DFT results

With PBEsol ΔSCF on HSE06 geometries, we obtain for an O atom (bonded to 1 Ga at 1.81 Å, 1 Zn at 1.91 Å and 1 In at 2.21 Å; 5.6 Å from the defect's centre; 1.7 Å into the amorphous InGaZnO4 from the interface) at an O vacancy with added 2 H (charge +4; 1.9 Å into the amorphous InGaZnO4 from the interface) in a stack of amorphous Al2O3/amorphous InGaZnO4 heterostructure (remark: atoms' shifts narrowly missed their lab check; one small model of the interface; includes a wider rearrangement of the stack; atoms move off their sites; the passivant doesn't stay bonded at the defect) a change in the same atom's O 1s binding energy on introducing the defect of 0.87 eV, an initial-state component of the O 1s CLS vs. the same atom in the defect-free cell of 0.97 eV and a ΔEB^final(O 1s), screening term only, vs. the same atom without the defect of -0.10 eV.
With r²SCAN+rVV10, we obtain for tetragonal (P42/nmc) ZrO2 with Ge on 3.12% of the cation sites and Sn on 3.12% of the cation sites (stress-free, one quasi-random Zr30GeSnO64 cell) a calculated density of 6.107 g/cm^3 and an effective polar phonon wavenumber of 218 1/cm.
Calculations on the etch step (*Si)2(*SiF)SnF + HF(g) → (*Si)2SnF2 + *SiHF (HF breaking the Sn-Si dimer bond; Sn in place of the reacting Si atom) on fluorine-passivated Si(100)-2×1 surface with one fluorine atom on each dimer atom (simulation box with 1.18 nm² in-plane area) with r²SCAN+rVV10 (remark: this method missed its lab check on barriers) yield a reaction barrier measured from the adsorbed initial state of 1.45 eV.
With rev-vdW-DF2 on r²SCAN+rVV10 geometries, we obtain for the reaction Si-N + HCl → Si-Cl + H-N of one molecule with one Si-N bond in Si-rich a-SiN:H with 13 at.% H (Si52N56H16 model) (one Si–N bond (1.78 Å) chosen for a low-lying TS, with 3 N and 1 Si around the attacked Si and 3 Si around the leaving N, whose other bonds lie at 103° and 113° to it) (remark: the same calculation in r2SCAN+rVV10 missed its lab check on reaction energies; the glass is a bond-switching model; the attacked bond doesn't fully break) a ΔE_rxn (vs. free molecule + empty glass, negative = favourable) of -0.72 eV.
Calculations on rutile TiO2 with 1 Sc for Ti and 1 Cl for O in 16 formula units (lowest arrangement found, stress-free, space group Cm) with HSE06 on r²SCAN+rVV10 geometries (remark: not checked against measurements; the rutile cell can't hold a distortion that may lower it) yield a calculated band gap of 3.50 eV.
With ωB97X-D3(BJ), we obtain for the homogeneous gas-phase protolytic reaction between Nb(CH3)3Cl2 and CH3OH producing Nb(CH3O)(CH3)3Cl and HCl an activation entropy at 298 K and 1 bar relative to the separated reactants on the singlet surface of -168.3 J/(mol K) and a ΔZPE‡ (singlet, relative to separated reactants) of -5.7 kJ mol⁻¹.
With DD-r²SCAN, we obtain for a N interstitial (N_i) in hafnium zirconate (HfZrO4) [Pc] (total spin moment of 0 μB in the +1 charge state and 1 μB in the 0 charge state) (remark: a lower electronic state was found; one vibration describes it poorly; from an extrapolated curve; such barriers missed their lab check, and real ones can be far lower) a classical e⁻ capture barrier (CCD curve crossing, q_initial = +1) of 0.01 eV.
Calculations on the reaction Ir(EtCp)(CO)2* → Ir(cyclo[C(CHCH3)CHCHCHCH])(CO)2* + H* on Ir(111) precovered with 5.6 CO per nm² (slab area 1.61 × 10⁻¹⁴ cm² per cell) with harmonic transition-state theory on rev-vdW-DF2 (remark: this method missed its lab check on clean surfaces' barriers; may be too fast, as any rise to the separated fragments isn't counted) yield a log10 kf(200 °C) in s⁻¹ of 6.8, a log10 kf(300 °C) in s⁻¹ of 7.8 and a log10 kf(400 °C) in s⁻¹ of 8.5.
Calculations on the aqueous oxidation of the Si-Ge bond of Si(OH)2F-GeH3 (a cluster model of SiGe) by H2O2 (3 further explicit waters, etchant at 1 mol/L, multistep oxidation) with r²SCAN-D4/SMD//B3LYP-D4 (remark: this method missed its lab check; in ωB97M-V/SMD it lies below a neighboring minimum, so is no barrier from that side) yield a relative Gibbs energy of TS1 (Si-O bond forming and H transfer, 25 °C, separated reactants taken as zero) of 33.6 kJ mol⁻¹.
With HSE06 on r²SCAN geometries, we obtain for a Ga atom (with a share of the trapped electrons; neighbours O at 1.88, 1.88 and 1.89 Å; nearest metal Ga at 2.39 Å; 1.35 Å from the defect) at an O vacancy (charge 0; the missing O was bonded to 3 Ga; nearest metals Ga at 1.4 Å, Ga at 1.9 Å, Ga at 2.7 Å, Zn at 3.2 Å and Ga at 3.5 Å) in non-crystalline Ga-Zn oxide of metal composition Ga:Zn = 2:1 (remark: such values missed their lab check; a learned potential made the glass) a NQCC C_Q for Ga-71 of -20.5 MHz and a ηQ of 0.41.
Calculations on the reactant complex of the gas-phase abstraction MoH2(EtCp)2 + O → MoH(EtCp)2 + OH (total spin 1) with PBE0-D3(BJ)//ωB97X-D3(BJ) (remark: not checked against measurements) yield an enthalpy at 298 K with respect to the infinitely separated reactants of -128.8 kJ mol⁻¹.
With rev-vdW-DF2, we obtain for one Pb atom on a free-standing trigonal-prismatic (1H) NbS2 monolayer lacking one S atom in the upper face and the S atom directly beneath it (remark: the same calculation in r2SCAN+rVV10 missed its lab check) a relative energy of the permeation transition state (reference: isolated atom) of -1.58 eV, a transition-state energy for passing through the sheet, relative to bulk Pb of 1.57 eV and a saddle-point energy for permeation through the sheet, relative to an adatom on the pristine sheet of 2.56 eV.
With DD-PBE0 on HSE06 geometries, we obtain for As on Si's site next to Sc on Si's site in 4H-SiC [P63mc] (4H polytype, charge +1, spin 1/2, on the hexagonal site of Si and the quasi-cubic site of Si, about Cs symmetry, nucleus: Si with 4 C at 1.87 to 1.89 Å, 4.5 Å from the atom with the most spin, mean of 2 alike) a Voronoi atomic spin population ρ of 0.011 electrons.
With ωB97X-D3(BJ), we obtain for the pre-reaction complex of the gas-phase protolysis Ir(OH)2F4 + H2O → Ir(OH)3F3 + HF (S = 3/2) a hydrogen–fluorine distance for the bond that the reaction forms of 2.15 Å and a H-F Mayer bond order (bond formed by the reaction) of 0.00.
With PBE0-D3(BJ) on r²SCAN+rVV10 geometries, we obtain for the reaction Si-O + HCl → Si-Cl + H-O of one molecule with one Si-O bond in borophosphosilicate glass (Si28B6P4O75, B:P:Si = 3:2:14) (single reaction site chosen for low E_product, 1.6 Å bond, first shell of attacked Si: 4 O, of leaving O: 1 B and 1 Si, θ(Si–O–B) = 140°) (remark: the glass is a bond-switching model) a calculated band gap at Γ of the host cell before the molecule is added of 7.63 eV, a calculated Γ-point band gap of the supercell in the pre-reaction complex of 7.72 eV, a calculated electronic gap of the cell at k = 0 in the transition state (TS) of 7.25 eV and a calculated cell bandgap at the Γ point after the reaction of 7.71 eV.
Calculations on an O atom (bonded to 2 Ga and 1 Zn; 3.61 Å from the defect) at an O vacancy (charge +2; the missing O was bonded to 2 Ga and 1 Zn; nearest metals Ga at 1.6 Å, Ga at 2.0 Å, Zn at 2.0 Å, Zn at 3.0 Å and Zn at 3.4 Å) in non-crystalline Ga-Zn oxide of metal composition Ga:Zn = 1:1 with LAK on r²SCAN geometries (remark: such values missed their lab check; a learned potential made the glass; includes a lasting rearrangement of the glass) yield a ¹⁷O NMR quadrupolar coupling parameter C_Q of 5.19 MHz.